cubic RbK2As (space group Fm-3m), temperature: 600, doping: 21
functional: a constant relaxation time in r2SCAN
Seebeck coefficient at 600 K and a hole concentration of 10²¹ cm⁻³ in the constant relaxation time approximation: 245 uV/K

LaHCl (space group R-3m)
functional: r2SCAN+rVV10
volume per atom: 22.2 Å3/atom

trigonal NaZn3ScS5 (space group P-3m1)
functional: r²SCAN
heat of formation: -1.38 eV per atom

monoclinic YCuS2 (space group P2_1/c)
functional: r2SCAN+rVV10
remark: without LO-TO splitting
highest Γ-point phonon frequency: 327 cm^-1

trigonal BiMoO4(IO3) (space group P3)
functional: vdW-DF-cx
crystal density: 5.81 g/cm3

orthorhombic VCuP (space group Pnma)
functional: r²SCAN
volume per atom: 12.8 Å3/atom

LaIn3O6 (space group R3)
functional: HSE
calculated minimum direct band gap: 3.47 eV
crystal density: 7.05 g/cm3
decomposition energy (negative if stable): 58 meV per atom

Sc2Mo3Si3 (space group I4/m)
functional: r2SCAN+rVV10
crystal density: 6.14 g/cm3
decomposition energy (negative if stable): 108 meV per atom
cohesive energy of the solid: 5.68 eV per atom
total density of states (TDOS) at EF: 0.53 per eV per atom

orthorhombic USc2C3 (space group Immm)
functional: r²SCAN
calculated Eg: 0.00 eV

tetragonal MgRhAl (space group P4/nmm)
functional: r2SCAN+rVV10
calculated Eg: 0.00 eV

Cd3ZnTe4 (space group C2)
functional: HSE
calculated minimum direct band gap: 1.72 eV

orthorhombic BiIrTe (space group Pca2_1)
functional: r²SCAN
CBM effective mass: 1.01 m_0